First-principles data

(100) Ca2Pt2Pd2P3 surface (I-4m2, No. 119), 4.1-Å-thick slab
functional: optB88-vdW
work function: 4.33 eV

(11-20) MoRu4Co surface (P-6m2, No. 187), 6.7-Å-thick slab
functional: HSE06
net magnetic moment: 0.89 μB per atom

delafossite CuGaO2 (R-3m), Pd substituting for Cu, 14.3% Pd
functional: PBEsol+DMFT
largest lasting moment of a d shell in the paramagnet: 0.478 μB
largest instantaneous moment of a d shell: 0.833 μB

Co5Si (P4/mmm), (101) surface, 5.0 Å film
functional: PBEsol+DMFT
largest lasting moment of a d shell in the paramagnet: 1.408 μB
largest instantaneous moment of a d shell: 1.811 μB
mass enhancement of the quasiparticles: 3.064

Mo3SnS7Te (P3m1), Cr substituting for Mo (site 1 of 3), 1 in 9
functional: N12
remark: doubtful: it includes the strain energy of another functional's geometry
substitution energy: 1.29 eV

Li2RuSnO6 (Pnn2), (100) surface, 9.8 Å film
functional: HSE06
ionization potential: 6.95 eV

TlI3 (Pnma), (010) surface, 12.4 Å film
functional: HSE06
theoretical band gap: 2.60 eV

Nb4GeSe8 (C2/m), sheet, 2 layers
functional: r²SCAN+rVV10
density of states within about 0.2 eV of the Fermi level: 0.510 states/eV per atom